First-principles data

DFT-r2SCAN gives La3 N6 Pa1 Sr2 (No. 12) a bulk/shear modulus ratio of 1.90, a speed of sound (longitudinal) of 5.23 km s⁻¹, a S-wave velocity V$_{S}$ of 2.91 km s⁻¹, an average sound speed v$_{avg}$ of 3.24 km s⁻¹, a Θ$_{D}$ of 367 K and a lower limit of lattice thermal conductivity of 0.89 W/m-K.
DFT-r2SCAN predicts that Ir3 Mg2 Ni1 Sn4 (No. 115) (remark: metallic, and in good metals electrons carry most of the heat) has a bulk/shear modulus ratio of 6.82, a speed of sound (longitudinal) of 3.78 km s⁻¹, a S-wave velocity V$_{S}$ of 1.32 km s⁻¹, an average sound speed v$_{avg}$ of 1.51 km s⁻¹, a Θ$_{D}$ of 165 K and a lower limit of lattice thermal conductivity of 0.49 W/m-K.
r²SCAN+rVV10 predicts that O7 Sn2 Ti2 Zn1 (No. 15) has a bulk/shear modulus ratio of 1.93, a speed of sound (longitudinal) of 3.54 km s⁻¹, a S-wave velocity V$_{S}$ of 1.96 km s⁻¹, an average sound speed v$_{avg}$ of 2.19 km s⁻¹, a Θ$_{D}$ of 260 K and a lower limit of lattice thermal conductivity of 0.66 W/m-K.
DFT-r2SCAN predicts that F6 Mg1 Sn2 (No. 14) has a bulk/shear modulus ratio of 1.28, a speed of sound (longitudinal) of 2.34 km s⁻¹, a S-wave velocity V$_{S}$ of 1.45 km s⁻¹, an average sound speed v$_{avg}$ of 1.60 km s⁻¹, a Θ$_{D}$ of 179 K and a lower limit of lattice thermal conductivity of 0.42 W/m-K.
DFT-r2SCAN gives Fe4 Pt1 Ta1 (No. 216) (remark: metallic, and in good metals electrons carry most of the heat) a bulk/shear modulus ratio of 2.03, a speed of sound (longitudinal) of 5.29 km s⁻¹, a S-wave velocity V$_{S}$ of 2.88 km s⁻¹, an average sound speed v$_{avg}$ of 3.22 km s⁻¹, a Θ$_{D}$ of 407 K and a lower limit of lattice thermal conductivity of 1.1 W/m-K.
DFT-r2SCAN predicts that Ag3 Ir1 Sc4 (No. 166) (remark: metallic, and in good metals electrons carry most of the heat) has a bulk/shear modulus ratio of 2.91, a speed of sound (longitudinal) of 4.48 km s⁻¹, a S-wave velocity V$_{S}$ of 2.17 km s⁻¹, an average sound speed v$_{avg}$ of 2.44 km s⁻¹, a Θ$_{D}$ of 273 K and a lower limit of lattice thermal conductivity of 0.69 W/m-K.
DFT-r2SCAN predicts that Zr2ON2 (P1) has a bulk/shear modulus ratio of 2.13, a speed of sound (longitudinal) of 7.73 km s⁻¹, a S-wave velocity V$_{S}$ of 4.16 km s⁻¹, an average sound speed v$_{avg}$ of 4.64 km s⁻¹, a Θ$_{D}$ of 587 K and a lower limit of lattice thermal conductivity of 1.6 W/m-K.
r²SCAN+U predicts that Ge1 Ni1 O4 Zn1 (No. 91) has a bulk/shear modulus ratio of 2.33, a speed of sound (longitudinal) of 7.08 km s⁻¹, a S-wave velocity V$_{S}$ of 3.70 km s⁻¹, an average sound speed v$_{avg}$ of 4.14 km s⁻¹, a Θ$_{D}$ of 568 K and a lower limit of lattice thermal conductivity of 1.7 W/m-K.